We ran Boltzmann equation in PET-MAD, on a structure that the potential relaxed and DFT didn't on TiGeO4 (Cmmm) (temperature: 300, grain: 20) and found that its mean lattice thermal conductivity in grains of 20 nm at 300 K by the Boltzmann equation in a learned potential is 8.64 W/(m K).